At the PBEsol level, C at the Σ9 (114)[1-10] symmetric tilt grain boundary in fcc Rh (solute coverage 0.82 atoms/nm²) (remark: the same calculation in r2SCAN missed its lab check) shows a strongest-binding-site segregation energy, relative to the most stable site in bulk Rh (negative if bound) of -0.55 eV.

At the PBEsol level, diffusion of P along the Rh(111)–β-Si3N4(0001) coincidence boundary (25:3 coincidence cell, rotation angle 30°, Si3N4 strained by 2% and 2%) (remark: the same calculation in r2SCAN missed its lab check; an idealized interface) shows an energy of the segregated solute minus that at its most stable site in bulk Rh of -1.80 eV.